Ti4NbN5 (space group I4/m, No. 87), H in an interstitial position (H_i) by r2SCAN (remark: in a cell of 20 atoms) → binding energy of one added H atom -2.31 eV, volume that one added H atom takes up 4.3 Å³
Rh4Sb3Te5 (space group R3, No. 146), H in an interstitial position (H_i) by r2SCAN → binding energy of one added H atom -0.73 eV, volume that one added H atom takes up 3.1 Å³, change of the cell's net moment with one H atom added 0.00 μB